Simulation summary

According to r²SCAN, trigonal ThPu2O6 (P-3m1) has a saturation magnetization of 0.76 T.
At the r2SCAN+U level, triclinic MgV4O10·4H2O (P-1) shows a saturation magnetization of 0.080 T.
According to r²SCAN, cubic CuCo5Se8 (F-43m) has a saturation magnetization of 0.095 T and a P(E_F) of 82 %.
At the r2SCAN+rVV10 level, rhombohedral Cs3CePa3Se8 (R-3m) shows a saturation magnetization of 0.13 T and a P(E_F) of 100 %.
According to r²SCAN, rhombohedral RuIrF6 (R-3) has a saturation magnetization of 0.12 T.
At the r2SCAN+U+rVV10 level, Pb3MnCl8 (C222) shows a saturation magnetization of 0.15 T.
According to r2SCAN+rVV10, triclinic C20H16Br2CuN8O8 (P-1) has a saturation magnetization of 0.021 T.
According to r2SCAN+U, triclinic KMnHP3O10 (P-1) has a saturation magnetization of 0.22 T.
According to r²SCAN, monoclinic Cs2Rb3UO6 (C2/m) has a saturation magnetization of 0.043 T.
At the r2SCAN+rVV10 level, trigonal Cs2AgNpI6 (P-3m1) shows a saturation magnetization of 0.11 T.
According to r²SCAN, orthorhombic Na3MnOS3 (Cmc21) has a saturation magnetization of 0.14 T.
According to r2SCAN+U, orthorhombic Ni2CoV2O8 (Cmce) has a saturation magnetization of 0.58 T.
According to r2SCAN+rVV10, trigonal Ti3P2S8 (P-3m1) has a saturation magnetization of 0.079 T and a P(E_F) of 99 %.
According to r²SCAN, hexagonal Hf3Co2IrGa3 (P-62m) has a saturation magnetization of 0.022 T and a P(E_F) of 6 %.
At the r²SCAN level, tetragonal CrFeNi6 (P4/mmm) shows a saturation magnetization of 1.28 T and a P(E_F) of 24 %.
According to r2SCAN+rVV10, monoclinic Tl3Bi2TiTe6 (C2/m) has a saturation magnetization of 0.029 T.
According to r²SCAN, CoP (Pnma) has a saturation magnetization of 0.15 T and a P(E_F) of 53 %.
At the r²SCAN level, tetragonal MnBe12 (I4/mmm) shows a saturation magnetization of 0.22 T and a P(E_F) of 3 %.
According to r²SCAN, Fe6RhPd5 (Immm) has a saturation magnetization of 1.54 T and a P(E_F) of -65 %.
According to r2SCAN+U, monoclinic LiCu2MnCl6 (C2/c) has a saturation magnetization of 0.22 T and a P(E_F) of 100 %.
According to r²SCAN, tetragonal Mg2HfFeRh4 (P4/mmm) has a saturation magnetization of 0.42 T and a P(E_F) of 4 %.
According to r²SCAN, orthorhombic HfZr3Co4 (Pmmm) has a saturation magnetization of 0.35 T and a P(E_F) of 58 %.
At the r²SCAN level, cubic Sc2CoZn (Fm-3m) shows a saturation magnetization of 0.092 T and a P(E_F) of 21 %.
At the r2SCAN+U+rVV10 level, trigonal CsTlNiBr6 (P312) shows a saturation magnetization of 0.071 T.
According to r²SCAN, Y3Ru4Al12 (P63/mmc) has a saturation magnetization of 0.027 T and a P(E_F) of 4 %.
At the r²SCAN level, tetragonal Fe4Pd5Pt4 (I4/m) shows a saturation magnetization of 1.04 T and a P(E_F) of -61 %.
At the r²SCAN level, rhombohedral Sr4Ca (R-3m) shows a saturation magnetization of 0.028 T and a P(E_F) of -15 %.
At the r²SCAN level, orthorhombic V2Co3Ni3 (Pmmm) shows a saturation magnetization of 0.10 T and a P(E_F) of -91 %.
At the r2SCAN+U+rVV10 level, monoclinic V3SBr7 (Cm) shows a saturation magnetization of 0.25 T.
According to r2SCAN+rVV10, Y10IrSb5 (Pmc21) has a saturation magnetization of 0.061 T and a P(E_F) of -2 %.
At the r²SCAN level, TiCrRhZn (F-43m) shows a saturation magnetization of 0.62 T and a P(E_F) of 100 %.
According to r2SCAN+U+rVV10, monoclinic Ag3MoBr6Cl2 (C2/m) has a saturation magnetization of 0.052 T and a P(E_F) of 50 %.